When VWSi2C4 (P3m1) (1 + 1 superlattice) is calculated with PET-MAD-S 1.6 (machine-learned potential), the compression modulus is 228 GPa.
We ran PBEsol+D3(BJ) on Li₂CuHgSb₂ (No. 156) (4/4 superlattice) (remark: doubtful: it includes the strain energy of another functional's geometry) and found that its formation energy is -0.3 eV atom⁻¹.
We ran DFT-LDA on a freestanding sheet of SnS₂ (2L, parallel orientation, S eclipsing S) and found that its CBM depth below vacuum is 5.5 eV.
When half-Heusler TiNiGe (F-43m) is calculated with TASK, the hole effective mass (harmonic mean over directions) is 0.731 m_0.
When Cd₂Hg₂S₃Se (No. 38) (1/1 superlattice) is calculated with PET-OMat-S (machine-learned potential), the atomic volume is 27 A^3/atom.
When NbWMo₆ (No. 47) (2/2 superlattice) is calculated with optB88-vdW, the density of states N(E) averaged over approximately EF ± 0.4 eV is 0.568 states/eV per atom.
When a freestanding sheet of NbSe₂ (double layer, interlayer rotation 180°, Se–Se eclipsed across the interface) is calculated with GGA-PBE, the density of states N(E) averaged over approximately EF ± 0.2 eV is 0.886 states/eV per atom.
We ran r²SCAN on HfSnH4 (R-3m) and found that its formation energy is 0.1 eV atom⁻¹.
When Mn2S2TeSe (Pm) (1 + 1 superlattice) is calculated with LDA (VWN), the total magnetic moment per atom is 0.9 μB per atom.
We ran PBE+D3(BJ) on a freestanding sheet of BiSbTe₃ and found that its formation energy is -0.1 eV atom⁻¹.
When AlInB₂Sb₄ (No. 115) (2/2 superlattice) is calculated with r²SCAN, the formation energy is 0.3 eV atom⁻¹.
We ran PET-OMat-S (machine-learned potential) on TaWN₂ (No. 156) and found that its atomic volume is 13 A^3/atom.
We ran PBE+D3(BJ) on a sheet of HfSeTe (two layers, turned 180°, Te over Te) and found that its lattice constant a is 3.805 angstrom, its nearest-neighbor distance averaged over all atoms is 2.735 angstrom, its thickness between the outermost atoms is 9.845 angstrom and its interlayer separation d (center to center) is 6.472 angstrom.
We ran PBE+D3(BJ) on NbMoS4 (P-6m2) and found that its atomic volume is 18 A^3/atom.
We ran GGA-PBE on Ba2CuO2Te (P4/mmm) and found that its atomic volume is 23 A^3/atom.
When K2CdPbPSb (Pm) (1 + 1 superlattice) is calculated with PET-OMAD-S (machine-learned potential), the atomic volume is 34 A^3/atom.